PBE0 predicts that InNd₄S₉Sb [#96] (r2SCAN-optimized structure) (remark: 4f levels left out) has a computed least direct gap of 3.81 eV.